First-principles data

Formula & Symmetry & Functional & Formation energy per atom [eV per atom] \\
\hline
Ir2 Os1 & Cmcm, No. 63 & r2SCAN & 0.03 \\